First-principles data

According to r2SCAN meta-GGA, intermetallic V4W4Sn [Imm2] (at 2 GPa) has a unit cell dimension a of 3.136 Å, a b lattice parameter of 9.301 Å, a length of lattice vector c of 9.369 Å, a mass density of 12.86 g/cc, a ⟨dNN⟩ of 2.606 Å and a minimum distance from Sn to its nearest neighbors of 2.750 Å.
According to r2SCAN meta-GGA, ordered Cd0.6Zn0.4S0.4Te0.6 [Imm2] has a unit cell dimension a of 4.322 Å, a b lattice parameter of 4.324 Å, a length of lattice vector c of 30.26 Å, a mass density of 5.373 g/cc and a ⟨dNN⟩ of 2.592 Å.
According to r2SCAN meta-GGA, GeSi8C [R3m] (-3% uniaxial strain along [11-20]) has a unit cell dimension a of 3.727 Å, a length of lattice vector c of 46.02 Å, a mass density of 2.841 g/cc, a ⟨dNN⟩ of 2.200 Å, a minimum distance from C to its nearest neighbors of 1.901 Å and a longest C–neighbour distance in the first coordination sphere of 1.901 Å.
According to r2SCAN meta-GGA, iron nitride (Fe3N2) [I4/mmm] (ferromagnetically ordered) has a unit cell dimension a of 2.855 Å, a length of lattice vector c of 11.82 Å, a mass density of 6.744 g/cc and a ⟨dNN⟩ of 1.951 Å.
At the r2SCAN meta-GGA level, PtPd2Ti3Ge2Si [Amm2] shows a unit cell dimension a of 3.709 Å, a b lattice parameter of 11.36 Å, a length of lattice vector c of 6.524 Å, a mass density of 8.757 g/cc, a ⟨dNN⟩ of 2.547 Å and a minimum distance from Pd to its nearest neighbors of 2.478 Å.
According to DFT (PBEsol), intermetallic Nb4Mo2Co7 [R3m] (+3.6% (0001) biaxial strain) has a unit cell dimension a of 4.938 Å, a length of lattice vector c of 24.90 Å, a mass density of 9.248 g/cc, a ⟨dNN⟩ of 2.465 Å, a minimum distance from Nb to its nearest neighbors of 2.501 Å and a longest Nb–neighbour distance in the first coordination sphere of 3.114 Å.
According to r2SCAN meta-GGA, intermetallic Ta3Rh5 [Cmmm] has a unit cell dimension a of 7.575 Å, a b lattice parameter of 8.128 Å, a length of lattice vector c of 3.964 Å, a mass density of 14.39 g/cc, a ⟨dNN⟩ of 2.675 Å and a minimum distance from Ta to its nearest neighbors of 2.644 Å.
At the HSE06 hybrid DFT level, KFr3BrCl3 [Amm2] shows a unit cell dimension a of 4.975 Å, a b lattice parameter of 14.22 Å, a length of lattice vector c of 10.00 Å, a mass density of 4.199 g/cc and a ⟨dNN⟩ of 3.447 Å.
At the r2SCAN meta-GGA level, intermetallic SrAg2Sn2 [P4/nmm] shows a unit cell dimension a of 4.663 Å, a length of lattice vector c of 11.73 Å, a mass density of 7.040 g/cc and a ⟨dNN⟩ of 2.919 Å.
According to HSE06 hybrid DFT, In2Al4As5Sb [P3m1] (at 2 GPa) has a unit cell dimension a of 4.130 Å, a length of lattice vector c of 20.27 Å, a mass density of 4.624 g/cc, a ⟨dNN⟩ of 2.483 Å, a minimum distance from Al to its nearest neighbors of 2.425 Å and a longest Al–neighbour distance in the first coordination sphere of 2.582 Å.
At the r2SCAN meta-GGA level, scandium oxide (Sc6O) [P-31m] (-2.4% (0001) biaxial strain) shows a unit cell dimension a of 5.575 Å, a length of lattice vector c of 5.295 Å, a mass density of 3.329 g/cc, a ⟨dNN⟩ of 2.230 Å, a minimum distance from O to its nearest neighbors of 2.230 Å and a longest O–neighbour distance in the first coordination sphere of 2.230 Å.
At the DFT (PBEsol) level, Ni2CuSe6 [C2/m] shows a unit cell dimension a of 11.10 Å, a b lattice parameter of 3.567 Å, a length of lattice vector c of 7.922 Å, a mass density of 6.947 g/cc, a ⟨dNN⟩ of 2.384 Å and a conventional-cell β of 93.56 °.
At the r2SCAN meta-GGA level, ordered Mg0.5Zn0.5O [C2/m] shows a unit cell dimension a of 19.65 Å, a b lattice parameter of 2.998 Å, a length of lattice vector c of 5.185 Å, a mass density of 5.312 g/cc, a ⟨dNN⟩ of 2.106 Å and a conventional-cell β of 95.03 °.
At the DFT (PBEsol) level, IrPt2PdSi4 [Pm] (-0.8% uniaxial strain along [001]) shows a unit cell dimension a of 5.495 Å, a b lattice parameter of 3.575 Å, a length of lattice vector c of 5.925 Å, a mass density of 11.43 g/cc, a ⟨dNN⟩ of 2.408 Å and a minimum distance from Ir to its nearest neighbors of 2.399 Å.
At the r2SCAN meta-GGA level, ordered Ag2CdSn0.5Ge0.5S4 [Pm] (at 3 GPa) shows a unit cell dimension a of 6.639 Å, a b lattice parameter of 7.755 Å, a length of lattice vector c of 7.040 Å, a mass density of 5.058 g/cc, a ⟨dNN⟩ of 2.369 Å and a minimum distance from Ag to its nearest neighbors of 2.458 Å.
According to r2SCAN meta-GGA, intermetallic NiCuAl [Imma] (at 4.5 GPa) has a unit cell dimension a of 4.556 Å, a b lattice parameter of 4.786 Å, a length of lattice vector c of 6.579 Å, a mass density of 6.908 g/cc, a ⟨dNN⟩ of 2.439 Å and a minimum distance from Ni to its nearest neighbors of 2.331 Å.